| compound | space group | theory | result |
|---|---|---|---|
| BeGe4O9 | P21/m | r2SCAN | density ρ 5.71 g/cm^3; energy relative to competing phases 26 meV per atom; E_coh per atom 5.17 eV/atom |
| TeSe2 | P-3m1 | r2SCAN+rVV10 | modulus of rigidity 19 GPa; modulus of elasticity 47 GPa |